DFT results

1. ZrTiPd14 [P4/mmm], neutral Ti on the Pd site (site 3 of 5), 32-atom simulation cell: HSE06 density of states within about 0.4 eV of the Fermi level 0.472 states/eV per atom
2. YNi2Cu4 [I4/mmm]: r2SCAN lattice constant a 6.223 Å, lattice constant c 4.808 Å, density 8.215 g/cm³, mean distance to the nearest neighbour 2.450 Å, shortest distance between two atoms 2.404 Å
3. Sn2GeSi [P63mc], neutral Ge vacancy, 32-atom cell: r2SCAN mean outward shift of the defect site's first shell of neighbours -0.528 Å, largest shift of a host atom 2.087 Å
4. Ru4Zn2SnGe [P4/mmm], Pb atom occupying a Sn lattice site, 1 out of 4: BEEF-vdW density of states within about 0.4 eV of the Fermi level 0.936 states/eV per atom
5. Y6AlTe2 [P-62m], (10-10) surface, 14.2 Å film: HISS work function 2.97 eV
6. YNi4Ga2Al [R-3m], (11-20)-oriented surface, 8.0 Å thick film: PBEsol work function 4.43 eV
7. NbRu2Cu [P4/mmm], neutral missing Ru atom, vs. pure elements, 32 atoms/cell: BEEF-vdW (remark: doubtful: it includes the strain energy of another functional's geometry) formation energy 1.32 eV
8. ZrTiGeSi3 [C2221], neutral Zr on the Ge site, 36-atom simulation cell: AM05 density of states within about 0.4 eV of the Fermi level 0.421 states/eV per atom